DFT results

According to DFT-r2SCAN, Zn8Al in I4/mmm has a mean Bader basin volume (Zn) of 14.8 Å³ and a mean Bader basin volume (Al) of 12.5 Å³.
According to DFT-r2SCAN, CuPu3S6 in Cmc21 has a mean Bader basin volume (Cu) of 14.0 Å³, a mean Bader basin volume (Pu) of 19.2 Å³ and a mean Bader basin volume (S) of 25.6 Å³.
According to DFT-r2SCAN, EuHBr (europium hydride bromide) in P4/nmm has a mean Bader basin volume (Eu) of 20.0 Å³, a mean Bader basin volume (H) of 10.1 Å³ and a mean Bader basin volume (Br) of 32.1 Å³.
According to DFT-r2SCAN, Ag2AlF5 in Cmcm has a mean Bader basin volume (Ag) of 21.3 Å³, a mean Bader basin volume (Al) of 3.0 Å³ and a mean Bader basin volume (F) of 13.6 Å³.
At the DFT-r2SCAN level, Ta4FeB in P4/mcc shows a mean Bader basin volume (Ta) of 15.5 Å³, a mean Bader basin volume (Fe) of 14.3 Å³ and a mean Bader basin volume (B) of 11.7 Å³.
At the DFT-r2SCAN level, La6Zn5In in Cmmm shows a mean Bader basin volume (La) of 26.0 Å³, a mean Bader basin volume (Zn) of 27.4 Å³ and a mean Bader basin volume (In) of 34.3 Å³.
According to DFT-r2SCAN, YFeCuSi2 in I-4m2 has a mean Bader basin volume (Y) of 14.8 Å³, a mean Bader basin volume (Fe) of 13.9 Å³, a mean Bader basin volume (Cu) of 14.0 Å³ and a mean Bader basin volume (Si) of 17.6 Å³.
According to DFT-r2SCAN, YCuP2 in P4/nmm has a mean Bader basin volume (Y) of 14.2 Å³, a mean Bader basin volume (Cu) of 11.7 Å³ and a mean Bader basin volume (P) of 20.8 Å³.
According to r2SCAN+U, NiCo2O4 in P4122 has a mean Bader basin volume (Ni) of 7.7 Å³, a mean Bader basin volume (Co) of 8.9 Å³ and a mean Bader basin volume (O) of 10.6 Å³.
According to r2SCAN+rVV10, Bi2AsSe in R-3m has a mean Bader basin volume (Bi) of 26.6 Å³, a mean Bader basin volume (As) of 26.5 Å³ and a mean Bader basin volume (Se) of 28.8 Å³.
At the r2SCAN+rVV10 level, LaAuBi in P63/mmc shows a mean Bader basin volume (La) of 23.5 Å³, a mean Bader basin volume (Au) of 26.4 Å³ and a mean Bader basin volume (Bi) of 34.4 Å³.
At the DFT-r2SCAN level, CaNi4Ir in Cmmm shows a mean Bader basin volume (Ca) of 12.2 Å³, a mean Bader basin volume (Ni) of 12.9 Å³ and a mean Bader basin volume (Ir) of 20.9 Å³.
At the DFT-r2SCAN level, Mn2CoAu in P4/mmm shows a mean Bader basin volume (Mn) of 11.3 Å³, a mean Bader basin volume (Co) of 13.9 Å³ and a mean Bader basin volume (Au) of 20.4 Å³.
According to DFT-r2SCAN, ScPS in Pnma has a mean Bader basin volume (Sc) of 10.1 Å³, a mean Bader basin volume (P) of 18.5 Å³ and a mean Bader basin volume (S) of 22.5 Å³.
According to DFT-r2SCAN, Hf6VRh5 in Pmmn has a mean Bader basin volume (Hf) of 14.0 Å³, a mean Bader basin volume (V) of 14.5 Å³ and a mean Bader basin volume (Rh) of 22.4 Å³.
According to DFT-r2SCAN, TaCrRh6 in P4/mmm has a mean Bader basin volume (Ta) of 11.9 Å³, a mean Bader basin volume (Cr) of 9.8 Å³ and a mean Bader basin volume (Rh) of 15.1 Å³.
According to DFT-r2SCAN, Mg3ReH7 in P63/mmc has a mean Bader basin volume (Mg) of 6.0 Å³, a mean Bader basin volume (Re) of 20.5 Å³ and a mean Bader basin volume (H) of 9.7 Å³.
At the DFT-r2SCAN level, monoclinic holmium sesquioxide shows a mean Bader basin volume (Ho) of 13.0 Å³ and a mean Bader basin volume (O) of 13.7 Å³.
According to r2SCAN+rVV10, C12H13CuN3O8 in P-1 has a mean Bader basin volume (N) of 9.9 Å³, a mean Bader basin volume (H) of 4.3 Å³, a mean Bader basin volume (Cu) of 10.0 Å³, a mean Bader basin volume (C) of 9.0 Å³ and a mean Bader basin volume (O) of 16.4 Å³.
At the r2SCAN+U level, Sr2NiPoO6 in C2/m shows a mean Bader basin volume (Sr) of 16.2 Å³, a mean Bader basin volume (Ni) of 8.6 Å³, a mean Bader basin volume (Po) of 11.4 Å³ and a mean Bader basin volume (O) of 13.3 Å³.
According to r2SCAN+U, Fr6NiSi2O8 in P-1 has a mean Bader basin volume (Fr) of 38.0 Å³, a mean Bader basin volume (Ni) of 11.7 Å³, a mean Bader basin volume (Si) of 3.0 Å³ and a mean Bader basin volume (O) of 17.8 Å³.
At the DFT-r2SCAN level, SrAuZn in C2/m shows a mean Bader basin volume (Sr) of 19.5 Å³, a mean Bader basin volume (Au) of 31.0 Å³ and a mean Bader basin volume (Zn) of 21.2 Å³.
According to DFT-r2SCAN, Ba3GeO5 in I4/mcm has a mean Bader basin volume (Ba) of 23.3 Å³, a mean Bader basin volume (Ge) of 7.9 Å³ and a mean Bader basin volume (O) of 15.6 Å³.
According to DFT-r2SCAN, Na3Sc2(BO3)3 in R-3c has a mean Bader basin volume (Na) of 9.0 Å³, a mean Bader basin volume (Sc) of 8.4 Å³, a mean Bader basin volume (B) of 1.7 Å³ and a mean Bader basin volume (O) of 16.9 Å³.
At the r2SCAN+U+rVV10 level, RbVCl5 in Imm2 shows a mean Bader basin volume (Rb) of 29.1 Å³, a mean Bader basin volume (V) of 9.1 Å³ and a mean Bader basin volume (Cl) of 33.5 Å³.
At the DFT-r2SCAN level, SiO2 (silicon(IV) oxide) in I4/mcm shows a mean Bader basin volume (Si) of 2.7 Å³ and a mean Bader basin volume (O) of 18.6 Å³.
At the r2SCAN+rVV10 level, Cs4I3Cl in Cmmm shows a mean Bader basin volume (Cs) of 41.9 Å³, a mean Bader basin volume (I) of 62.8 Å³ and a mean Bader basin volume (Cl) of 43.5 Å³.
According to DFT-r2SCAN, Al2GeO4(OH)2 in C2/c has a mean Bader basin volume (Al) of 3.2 Å³, a mean Bader basin volume (Ge) of 7.6 Å³, a mean Bader basin volume (O) of 13.5 Å³ and a mean Bader basin volume (H) of 1.5 Å³.
At the DFT-r2SCAN level, Nb2MnFe3 in P63/mmc shows a mean Bader basin volume (Nb) of 15.2 Å³, a mean Bader basin volume (Mn) of 12.7 Å³ and a mean Bader basin volume (Fe) of 13.2 Å³.
According to DFT-r2SCAN, K3NaV2O7 in C2/m has a mean Bader basin volume (K) of 19.1 Å³, a mean Bader basin volume (Na) of 9.0 Å³, a mean Bader basin volume (V) of 7.6 Å³ and a mean Bader basin volume (O) of 18.2 Å³.
According to DFT-r2SCAN, Cu15Al4Ge in P4/mmm has a mean Bader basin volume (Cu) of 13.3 Å³, a mean Bader basin volume (Al) of 7.2 Å³ and a mean Bader basin volume (Ge) of 14.8 Å³.
At the DFT-r2SCAN level, Fe2NiIr6 in P42/mnm shows a mean Bader basin volume (Fe) of 9.2 Å³, a mean Bader basin volume (Ni) of 10.1 Å³ and a mean Bader basin volume (Ir) of 15.4 Å³.